Computed values

Calculations on MgZn3Ag2F10 [#8] with N12-SX (remark: doubtful: it includes the strain energy of another functional's geometry) yield a mixing energy relative to Mg2AgF5 and Zn2AgF5 in the Cmcm structure of 0.084 meV per atom.